First-principles data

Calculations on an added B atom (bonded to 2 Al at 2.12 Å, 3 Ti at 2.23 to 2.41 Å and 1 Hf at 2.58 Å; 0.6 Å outside the electrode's outer plane) at interstitial B (0.6 Å outside the electrode's outer plane) in a stack of Ti₃AlC(001)/monoclinic HfO₂(001)/Ti₃AlC(001) with LAK ΔSCF on r2SCAN geometries (remark: atoms' shifts narrowly missed their lab check; one small model of the interface; the stack's own moments are left out; the oxide's binding energies are probably too high) yield a B 1s CEBE (zero at EF, scale calibrated to one measured line) of 186.81 eV.